Simulation summary

Within PBE0@PBE, YInGa₄Al₂N₈ in Pm (uniaxial ε_[100] = +2.4%, ε_⊥ = 0) is found to have a calculated energy band gap of 3.14 eV. Within DFT (LDA), a 2D form of tungsten selenide (WSe₂) is found to have a calculated energy band gap of 0.00 eV. HfSn₃S₇Se in P3m1 (at a pressure of 4.5 GPa) was studied in HSE06@PBE, where its calculated energy band gap equals 1.21 eV. Within B3PW91, Ru4CSi3 in R3 (remark: doubtful: the step to a band edge, which was taken from another method's bands, may not hold here) is found to have a calculated energy band gap of 1.06 eV. Within DFT-PBEsol, Mg₆As₃Bi in R3̄m (+1.5% biaxial strain parallel to (0001), zero out-of-plane strain) is found to have a calculated energy band gap of 0.00 eV. BaCaYNbO₆ in F4̄3m was studied in PBE0@PBE, where its calculated energy band gap equals 5.55 eV. hafnium tungsten nitride (Hf₃W₅N₈) in Pmm2 was studied in DFT (LDA), where its calculated energy band gap equals 0.00 eV. Within HSE06@PBE, PbSi₄C₇ in P6̄ ([11̄00] axis strained uniaxially by -0.75%) is found to have a calculated energy band gap of 0.72 eV. gamma-TiCu in P4/nmm (+0.75% biaxial strain in the (001) plane) was studied in DFT (LDA), where its calculated energy band gap equals 0.00 eV. Within DFT (LDA), B₂NP in R3m (-2.4% (0001) biaxial strain) is found to have a calculated energy band gap of 0.00 eV. Within DFT-PBE, calcium hafnium zirconium oxide (Ca₂HfZrO₆) in Fm3̄m is found to have a calculated energy band gap of 3.57 eV. molybdenum tin nitride (MoSnN₂) in R3̄m (at a pressure of 7.5 GPa) was studied in r2SCAN+rVV10, where its calculated energy band gap equals 0.00 eV. Within HSEsol, Zr3TiSe8 in Pmm2 is found to have a calculated energy band gap of 0.92 eV. Within HSE06@PBE, zinc tin oxide (ZnSn₅O₆) in P4mm is found to have a calculated energy band gap of 0.95 eV. Within PBE0@PBE, Al₄TeSeS₂ in P3m1 is found to have a calculated energy band gap of 1.67 eV. HfZrSi₂O₈ in C222 ([100] axis strained uniaxially by +1%) was studied in DFT-PBE, where its calculated energy band gap equals 3.60 eV.